{"compound": "CdHg5S2Te4", "space_group": "#156", "method": "Stillinger-Weber (force field)", "remark": "without LO-TO splitting", "ω_max(Γ) [1/cm]": 320}
{"compound": "Hf5Se4", "space_group": "#87", "method": "SevenNet-0 (machine-learned potential)", "remark": "without LO-TO splitting", "ω_max(Γ) [1/cm]": 180}
{"compound": "MoCoPt2", "space_group": "P4/mmm", "method": "EAM (force field)", "remark": "without LO-TO splitting", "ω_max(Γ) [1/cm]": 223}
{"compound": "half-Heusler YNiBi", "space_group": "F-43m", "system": "-1% biaxial strain in the (001) plane", "method": "r2SCAN", "remark": "without LO-TO splitting", "ω_max(Γ) [1/cm]": 188}
{"compound": "Na2Zn2AsP", "space_group": "P-4m2", "method": "PET-OMAD-S (machine-learned potential)", "remark": "without LO-TO splitting", "ω_max(Γ) [1/cm]": 298}
{"compound": "MgHg3SSe3", "space_group": "#156", "method": "r2SCAN", "remark": "without LO-TO splitting", "ω_max(Γ) [1/cm]": 290}
{"compound": "Sc3Tl", "space_group": "#221", "method": "MACE-MPA-0 (machine-learned potential)", "remark": "without LO-TO splitting", "ω_max(Γ) [1/cm]": 204}
{"compound": "C2H2BClF3N", "space_group": "#2", "method": "r2SCAN+D3(BJ)", "remark": "without LO-TO splitting", "ω_max(Γ) [1/cm]": 3153}